We ran r2SCAN+rVV10 with HSE06 band edges on Ga₂O₃(100) (C2/m) deposited on CuGaO₂(01-12) (R-3m) and found that its VBM of Ga₂O₃ relative to CuGaO₂ is -2.57 eV and its CBM of Ga₂O₃ relative to CuGaO₂ is -0.841 eV. When the interface between Rh(111) and La₂SiO₅(100) (X1 oxyorthosilicate type) is calculated with r2SCAN+rVV10, the interface distance d_int is 2.29 Å. When Im-3m W(100) on P63mc GaN(10-10) is calculated with r2SCAN+rVV10 with HSE06 band edges (remark: this method failed a lab check: a barrier's change between two metals on one substrate), the electron barrier height is 1.15 eV and the hole barrier height is 2.05 eV. In the lab, W on GaN shows a Schottky barrier for electrons of 0.68 eV (298 K, recessed anode on AlGaN/GaN diode, metal contacts GaN channel sidewall, I-V). When monolayer TeO₂ stacked on monolayer BiTeBr is calculated with HSE06 with r2SCAN's spin-orbit shift, the calculated bandgap of TeO₂ is 3.67 eV. We ran r2SCAN+rVV10 on Pnma SrCO3(001) on I41/a SrAu2O4(100) and found that its separation work is 1.01 J/m2, its d_min (film–substrate) is 2.09 Å and its interface dipole (ID) is -2.39 eV. When Zr18Mo8B3 (C2/m) is calculated with DFT (PBEsol), the total magnetic moment per atom is 0.00 μB per atom. When Ar(111) (Fm-3m) deposited on Si₃N₄(10-10) (P31c) is calculated with r2SCAN+rVV10 with HSE06 band edges, the VBM of Ar relative to Si₃N₄ is -5.06 eV and the CBM of Ar relative to Si₃N₄ is -0.791 eV. When the interface of In₀.₈₇₅Ga₀.₁₂₅As with In₀.₂₅Al₀.₇₅As₀.₆₈₇₅Sb₀.₃₁₂₅, (001) orientation, at the in-plane lattice constant of GaSb is calculated with HSE06 + spin-orbit coupling, the CBM of In₀.₂₅Al₀.₇₅As₀.₆₈₇₅Sb₀.₃₁₂₅ relative to In₀.₈₇₅Ga₀.₁₂₅As is 1.01 eV, the VBM of In₀.₈₇₅Ga₀.₁₂₅As relative to In₀.₂₅Al₀.₇₅As₀.₆₈₇₅Sb₀.₃₁₂₅ is 0.000731 eV, the calculated bandgap of In₀.₈₇₅Ga₀.₁₂₅As is 0.218 eV and the calculated bandgap of In₀.₂₅Al₀.₇₅As₀.₆₈₇₅Sb₀.₃₁₂₅ is 1.23 eV. We ran r2SCAN+rVV10 on a SrTiO₃(100) (Pm-3m)/Sr₃Ti₂O₇(001) (I4/mmm) stack and found that its separation work is 2.91 J/m2, its d_min (film–substrate) is 1.95 Å and its interface dipole (ID) is 2.59 eV. We ran r2SCAN+rVV10 on a Cu₂GeTe₃(121) (Imm2)/Li₃Sb(111) (Fm-3m) stack (remark: this method failed a lab check: work of separation) and found that its separation work is 0.691 J/m2. We ran r2SCAN+rVV10 on a NiSi₂(110) (Fm-3m)/InOF(100) (Fddd) stack and found that its d_min (film–substrate) is 1.66 Å and its interface dipole (ID) is -0.936 eV. When Mn₃Fe₂B₂ (I4₁/amd, No. 141) is calculated with DFT (r2SCAN), the D_calc is 7.08 g/cm^3, the crystal binding energy relative to isolated atoms is 4.66 eV/atom and the DOS at E_F is 0.474 per eV per atom. We ran r2SCAN+rVV10 with HSE06 band edges on CaWO₄(001) (I4₁/a) deposited on Gd₂Ti₂O₇(100) (Fd-3m) (remark: 4f levels left out) and found that its VBM of CaWO₄ relative to Gd₂Ti₂O₇ is 0.590 eV and its CBM of CaWO₄ relative to Gd₂Ti₂O₇ is 1.68 eV. We ran a dielectric-dependent hybrid + spin-orbit coupling on the interface of PbZr₀.₂₅Sn₀.₇₅O₃ with Ba₀.₅Sr₀.₅Zr₀.₂₅Hf₀.₇₅O₃, (001) orientation, at the in-plane lattice constant of PbZr₀.₂₅Sn₀.₇₅O₃ (remark: this method failed a lab check: barrier for electrons) and found that its CBM of Ba₀.₅Sr₀.₅Zr₀.₂₅Hf₀.₇₅O₃ relative to PbZr₀.₂₅Sn₀.₇₅O₃ is 1.17 eV. We ran r2SCAN+rVV10 with HSE06 band edges on LiF(100) (Fm-3m) deposited on AcOCl(001) (P4/nmm) and found that its VBM of LiF relative to AcOCl is -2.34 eV and its CBM of LiF relative to AcOCl is 3.81 eV. When ScTi₃V₄W₄B₈C₄ (Amm2, No. 38) is calculated with DFT (r2SCAN), the D_calc is 8.61 g/cm^3, the energy above the convex hull of competing phases is 39 meV/atom, the crystal binding energy relative to isolated atoms is 6.93 eV/atom and the DOS at E_F is 0.47 per eV per atom.